Computed values

TaZrTi₂N₄ [No. 12] by SevenNet-l3i5 (machine-learned potential) → energy of formation -1.55 eV/atom
AlTaCo6 [P4/mmm] by EAM (force field) → bulk modulus 168 GPa
Na₂FeO₄ [No. 63], -0.8% isotropic strain within the (001) plane by DFT (PBE) → net moment 0.29 μB/atom
Nb₆TlIn [No. 200] by PET-OMat-S (machine-learned potential) → elastic constant C11 157.7 GPa, elastic constant C12 123.8 GPa, elastic constant C44 -25.12 GPa
Hf₃NbSe₈ [No. 12] by vdW-DF-cx (remark: doubtful) → density of states within about 0.4 eV of the Fermi level 0.330 states/eV per atom
Zr₂GeSiO₈ [No. 82], +1.2% [110] uniaxial strain by DFT (PBE) → lattice constant c 10.62 Å, density 5.437 g/cm³, mean distance to the nearest neighbour 1.802 Å, shortest distance from O to its first shell of neighbours 1.673 Å, longest distance from O to its first shell of neighbours 1.791 Å, mean transverse strain -0.391 %
Nb₄AsP₃ [No. 5], -1% isotropic strain within the (001) plane by DFT-LDA (remark: doubtful) → density of states within about 0.2 eV of the Fermi level 0.105 states/eV per atom
Sc₃GaN₄ [No. 65] by DFT (PBEsol) → shear modulus (Hill average) 136.0 GPa, Young's modulus (Hill average) 335.8 GPa, Poisson's ratio (Hill average) 0.235, longitudinal speed of sound in a polycrystal 8.855 km/s, transverse speed of sound in a polycrystal 5.213 km/s